Calculated properties

Ga2Ag3Ba (C2/m, No. 12) / r²SCAN / electron occupation of the 4p subshell per gallium atom 2.7 / EF-referenced center of mass of the occupied Ga 4p partial DOS -2.27 eV
SnRu2Mg2 (P4/mbm, No. 127) / r²SCAN / electron occupation of the 4d subshell per ruthenium atom 7.8 / EF-referenced center of mass of the occupied Ru 4d partial DOS -2.09 eV / electron occupation of the 5s subshell per tin atom 1.4 / EF-referenced center of mass of the occupied Sn 5s partial DOS -8.12 eV / electron occupation of the 5p subshell per tin atom 3.0 / EF-referenced center of mass of the occupied Sn 5p partial DOS -3.41 eV
C10H10OS (P-1, No. 2) / r²SCAN+rVV10 / electron occupation of the 2p subshell per carbon atom 2.9 / centre of gravity of the occupied C 2p states with respect to the top of the valence band -4.61 eV / electron occupation of the 1s subshell per hydrogen atom 0.7 / centre of gravity of the occupied H 1s states with respect to the top of the valence band -5.79 eV / electron occupation of the 2p subshell per oxygen atom 4.1 / centre of gravity of the occupied O 2p states with respect to the top of the valence band -4.60 eV
Pu2Ba3O7 (C2/m, No. 12) / r²SCAN+U / electron occupation of the 2p subshell per oxygen atom 4.9 / centre of gravity of the occupied O 2p states with respect to the top of the valence band -2.76 eV
Mn3Ge5 (P-4n2, No. 118) / r²SCAN / electron occupation of the 3d subshell per manganese atom 5.9 / EF-referenced center of mass of the occupied Mn 3d partial DOS -2.41 eV / electron occupation of the 4s subshell per germanium atom 1.5 / EF-referenced center of mass of the occupied Ge 4s partial DOS -8.53 eV / electron occupation of the 4p subshell per germanium atom 2.8 / EF-referenced center of mass of the occupied Ge 4p partial DOS -3.85 eV
BiZn2CaSb (P3m1, No. 156) / r²SCAN+rVV10 / electron occupation of the 3d subshell per zinc atom 10 / EF-referenced center of mass of the occupied Zn 3d partial DOS -7.87 eV / electron occupation of the 6s subshell per bismuth atom 1.8 / EF-referenced center of mass of the occupied Bi 6s partial DOS -11.45 eV / electron occupation of the 6p subshell per bismuth atom 4.7 / EF-referenced center of mass of the occupied Bi 6p partial DOS -2.75 eV
La2AuO4 (I4/mmm) / r²SCAN / electron occupation of the 2p subshell per oxygen atom 4.8 / EF-referenced center of mass of the occupied O 2p partial DOS -3.21 eV
C36H34CoN2O6 (P-1) / r²SCAN+rVV10 / electron occupation of the 2p subshell per nitrogen atom 2.9 / centre of gravity of the occupied N 2p states with respect to the top of the valence band -5.72 eV / electron occupation of the 1s subshell per hydrogen atom 0.7 / centre of gravity of the occupied H 1s states with respect to the top of the valence band -6.64 eV / electron occupation of the 3d subshell per cobalt atom 7.2 / centre of gravity of the occupied Co 3d states with respect to the top of the valence band -1.85 eV
Ga5Fe2Zr4 (P2/m, No. 10) / r²SCAN / electron occupation of the 4d subshell per zirconium atom 3.1 / EF-referenced center of mass of the occupied Zr 4d partial DOS -2.08 eV / electron occupation of the 3d subshell per iron atom 6.8 / EF-referenced center of mass of the occupied Fe 3d partial DOS -2.31 eV / electron occupation of the 4s subshell per gallium atom 1.1 / EF-referenced center of mass of the occupied Ga 4s partial DOS -6.55 eV
Ce2Fe12P7 (P-6) / r²SCAN / electron occupation of the 5d subshell per cerium atom 2.8 / EF-referenced center of mass of the occupied Ce 5d partial DOS -3.25 eV / electron occupation of the 4f subshell per cerium atom 1.1 / EF-referenced center of mass of the occupied Ce 4f partial DOS -0.88 eV / electron occupation of the 3d subshell per iron atom 6.9 / EF-referenced center of mass of the occupied Fe 3d partial DOS -2.21 eV
GaYCa (Pnma, No. 62) / r²SCAN / electron occupation of the 4d subshell per yttrium atom 2.1 / EF-referenced center of mass of the occupied Y 4d partial DOS -1.66 eV / electron occupation of the 4s subshell per gallium atom 1.3 / EF-referenced center of mass of the occupied Ga 4s partial DOS -6.16 eV / electron occupation of the 4p subshell per gallium atom 3.1 / EF-referenced center of mass of the occupied Ga 4p partial DOS -1.52 eV
Ir6MnCr5 (Immm, No. 71) / r²SCAN / electron occupation of the 3d subshell per chromium atom 5.0 / EF-referenced center of mass of the occupied Cr 3d partial DOS -2.04 eV / electron occupation of the 3d subshell per manganese atom 5.6 / EF-referenced center of mass of the occupied Mn 3d partial DOS -2.79 eV / electron occupation of the 5d subshell per iridium atom 7.9 / EF-referenced center of mass of the occupied Ir 5d partial DOS -3.23 eV
La2Rh4Sn3As (P-4m2) / r²SCAN / electron occupation of the 5d subshell per lanthanum atom 2.0 / EF-referenced center of mass of the occupied La 5d partial DOS -2.49 eV / electron occupation of the 4f subshell per lanthanum atom 0.2 / EF-referenced center of mass of the occupied La 4f partial DOS -1.72 eV / electron occupation of the 4d subshell per rhodium atom 8.4 / EF-referenced center of mass of the occupied Rh 4d partial DOS -2.54 eV
Ni2TbGe2 (I4/mmm, No. 139) / r²SCAN / electron occupation of the 4p subshell per germanium atom 3.1 / EF-referenced center of mass of the occupied Ge 4p partial DOS -3.59 eV
InMgLaGe2 (P3m1, No. 156) / r²SCAN / electron occupation of the 5p subshell per indium atom 2.0 / centre of gravity of the occupied In 5p states with respect to the top of the valence band -3.94 eV / electron occupation of the 4s subshell per germanium atom 1.4 / centre of gravity of the occupied Ge 4s states with respect to the top of the valence band -8.53 eV / electron occupation of the 4p subshell per germanium atom 3.3 / centre of gravity of the occupied Ge 4p states with respect to the top of the valence band -2.34 eV
Sc3Ni2B2N3 (I4/mmm, No. 139) / r²SCAN / electron occupation of the 2p subshell per nitrogen atom 4.2 / EF-referenced center of mass of the occupied N 2p partial DOS -4.67 eV
Rb5SbO5 (C2, No. 5) / r²SCAN / electron occupation of the 4p subshell per rubidium atom 5.9 / centre of gravity of the occupied Rb 4p states with respect to the top of the valence band -10.69 eV / electron occupation of the 5s subshell per antimony atom 0.8 / centre of gravity of the occupied Sb 5s states with respect to the top of the valence band -6.87 eV / electron occupation of the 5p subshell per antimony atom 1.2 / centre of gravity of the occupied Sb 5p states with respect to the top of the valence band -3.43 eV
In3Au2PdY3 (P-62m, No. 189) / r²SCAN / electron occupation of the 5s subshell per indium atom 1.2 / EF-referenced center of mass of the occupied In 5s partial DOS -5.91 eV / electron occupation of the 5p subshell per indium atom 2.4 / EF-referenced center of mass of the occupied In 5p partial DOS -2.51 eV
Ni2ZrAl (Fm-3m) / r²SCAN / electron occupation of the 3d subshell per nickel atom 8.9 / EF-referenced center of mass of the occupied Ni 3d partial DOS -2.18 eV / electron occupation of the 4d subshell per zirconium atom 3.2 / EF-referenced center of mass of the occupied Zr 4d partial DOS -2.93 eV / electron occupation of the 3p subshell per aluminum atom 2.6 / EF-referenced center of mass of the occupied Al 3p partial DOS -3.28 eV
Ba8Sb3AsI4 (R-3m, No. 166) / r²SCAN+rVV10 / electron occupation of the 5p subshell per barium atom 6.0 / centre of gravity of the occupied Ba 5p states with respect to the top of the valence band -13.23 eV / electron occupation of the 5s subshell per antimony atom 1.8 / centre of gravity of the occupied Sb 5s states with respect to the top of the valence band -7.27 eV / electron occupation of the 5p subshell per antimony atom 5.0 / centre of gravity of the occupied Sb 5p states with respect to the top of the valence band -0.44 eV
CoNbTe2 (Cmce) / r²SCAN+rVV10 / electron occupation of the 5p subshell per tellurium atom 4.2 / EF-referenced center of mass of the occupied Te 5p partial DOS -3.68 eV
KPrS2O8 (P-1, No. 2) / r²SCAN / electron occupation of the 3p subshell per potassium atom 6.0 / centre of gravity of the occupied K 3p states with respect to the top of the valence band -10.38 eV / electron occupation of the 5d subshell per praseodymium atom 1.1 / centre of gravity of the occupied Pr 5d states with respect to the top of the valence band -3.75 eV / electron occupation of the 3p subshell per sulfur atom 1.2 / centre of gravity of the occupied S 3p states with respect to the top of the valence band -5.97 eV
In3LiK2I6 (C2/m, No. 12) / r²SCAN+rVV10 / electron occupation of the 3p subshell per potassium atom 6.0 / centre of gravity of the occupied K 3p states with respect to the top of the valence band -13.59 eV / electron occupation of the 5s subshell per indium atom 2.0 / centre of gravity of the occupied In 5s states with respect to the top of the valence band -2.84 eV / electron occupation of the 5p subshell per indium atom 1.0 / electron occupation of the 5p subshell per iodine atom 5.5
Ti2Pd3In (P-3m1) / r²SCAN / electron occupation of the 5p subshell per indium atom 2.6 / EF-referenced center of mass of the occupied In 5p partial DOS -3.09 eV